Calculated properties

## Sn3GeSe4 [Pm, no. 6]
optB88-vdW results
V/N: 28.0 A^3/atom

## Ni4Nb3C7 [Cmcm, no. 63]
PBE results
V/N: 9.6 A^3/atom

## Ta2Hf3S6Se4 [P3m1, no. 156], +1.2% biaxial strain in the (0001) plane
LDA results
density of states N(E) averaged over approximately EF ± 0.4 eV: 0.281 states/eV per atom

## Bi2GaIn [R3m, no. 160]
LDA (VWN) results
calculated Eg: 0.00 eV

## Sr3Ru2O7 [I4/mmm], -1% uniaxial strain along [100]
PBE results
remark: doubtful
strain energy: 1.364 meV atom⁻¹

## BN [P63/mmc]
HSE06@PBE results
calculated Eg: 4.89 eV
measured: band gap 6.0 eV (hexagonal)

## NiAs-type beryllium selenide
SCAN results
E − EZB: 559.4 meV atom⁻¹

## ZnMgSe2 [R3m, no. 160], +0.75% biaxial strain in the (0001) plane
PET-MAD-S 1.6 (machine-learned potential) results
strain energy: 0.917 meV atom⁻¹
⟨σ∥⟩ (tension positive): 0.779 GPa